{"formula": "ScTe2", "sg": "C2/m", "xc": "r²SCAN+rVV10", "density of states at the Fermi level [per eV per atom]": 0.15}
{"formula": "C15H14INO", "sg": "P21", "xc": "r²SCAN with spin–orbit coupling", "SOC-corrected r2SCAN band gap [eV]": 2.81}
{"formula": "Pt3Zn7", "sg": "C2/m", "xc": "r²SCAN", "remark": "metallic, and in good metals electrons carry most of the heat", "Pugh's ductility index (B/G)": 3.50, "longitudinal acoustic velocity [km/s]": 4.12, "shear wave velocity [km/s]": 1.87, "vm [km/s]": 2.11, "Debye temperature (ΘD) [K]": 260, "minimum phonon thermal conductivity [W/m-K]": 0.75}
{"formula": "RuCo5Zr6", "sg": "Cmmm", "xc": "r²SCAN", "ΔEf [eV/atom]": -0.38}
{"formula": "RuLa4Ge", "sg": "C2/c", "xc": "r²SCAN", "elastic stiffness C11 [GPa]": 68.9, "elastic stiffness C12 [GPa]": 24.6, "elastic stiffness C13 [GPa]": 27.8, "elastic stiffness C22 [GPa]": 54.0, "elastic stiffness C23 [GPa]": 17.6, "elastic stiffness C33 [GPa]": 69.3}
{"formula": "C14H16N2S4", "sg": "C2/c", "xc": "r²SCAN+rVV10", "distance to the convex hull [meV per atom]": 184, "cohesive energy per atom [eV/atom]": 4.65, "crystal density [g/cm³]": 1.54}
{"formula": "AlPdF6", "sg": "P-1", "xc": "r²SCAN", "shear elastic modulus [GPa]": 39.6, "elastic modulus [GPa]": 93.4, "lateral contraction ratio ν": 0.18, "crystal density [g/cm³]": 4.47, "bulk modulus [GPa]": 44.6, "universal anisotropy index (5G_V/GR + KV/KR − 6)": 3.5}
{"formula": "Ag4Zr", "sg": "Pnma", "xc": "r²SCAN", "Zr-site Vzz [×10²¹ V/m²]": 1.85, "quadrupole asymmetry parameter for zirconium": 0.10, "abs(CQ) for Zr [MHz]": 7.86, "Zr NQR frequency ν_NQR (highest line) [MHz]": 2.35}
{"formula": "Zn3Rh5", "sg": "Cmmm", "xc": "r²SCAN", "bare conduction-electron plasma energy Ep [eV]": 3.59, "minimum Drude plasma frequency over polarization directions [eV]": 3.36, "energy of the lowest plasmon mode [eV]": 19.13, "localised surface plasmon Q factor (−ε1/ε2) for 633 nm light": 0.55, "absorptance averaged over the solar spectrum in the opaque limit [%]": 31, "fraction of daylight transmitted by a 10-nm-thick film [%]": 20}
{"formula": "Zr2MnPt", "sg": "P4/mmm", "xc": "r²SCAN", "density of states at the Fermi level [per eV per atom]": 0.74}
{"formula": "NaClO2", "sg": "C2/c", "xc": "r²SCAN", "elastic stiffness C44 [GPa]": 8.7, "elastic stiffness C55 [GPa]": 17.0, "elastic stiffness C66 [GPa]": 11.1, "elastic stiffness C15 [GPa]": -14.8, "elastic stiffness C25 [GPa]": -0.9, "elastic stiffness C35 [GPa]": -7.4}
{"formula": "InPbRb2Cl5", "sg": "Cmc21", "xc": "r²SCAN+rVV10", "calculated electronic band gap [eV]": 2.12}
{"formula": "Li3IrO4", "sg": "C2/m", "xc": "r²SCAN", "m*h,b [mₑ]": 8.1, "mh* (2° from c) [mₑ]": 9.5, "hole eff. mass (2° from bc-plane normal) [mₑ]": 34}
{"formula": "Sc2HI3", "sg": "C2/m", "xc": "r²SCAN+rVV10", "3d-projected local density of states at the Fermi level per eV per scandium atom": 0.56, "1s-projected local density of states at the Fermi level per eV per hydrogen atom": 0.00, "5p-projected local density of states at the Fermi level per eV per iodine atom": 0.025}
{"formula": "Al5Rh6Zr", "sg": "Cmmm", "xc": "r²SCAN", "average atomic basin volume of zirconium from Bader analysis [Å³]": 11.6, "average atomic basin volume of rhodium from Bader analysis [Å³]": 21.3, "average atomic basin volume of aluminum from Bader analysis [Å³]": 5.8}
{"formula": "SrYAgTe3", "sg": "Cmcm", "xc": "r²SCAN+rVV10 shifted to the HSE06 gap", "refractive index n along [100] at λ = 589 nm": 3.23, "index of refraction along b at a wavelength of 589 nm": 3.28, "refractive index along the c axis at 589 nm": 3.22}